Simulation summary

[rVV10] Pt1 S6 Sn1 Ti1 (R3), freestanding sheet, 4 layers thick (remark: doubtful): E_vac − E_VBM = 6.1 eV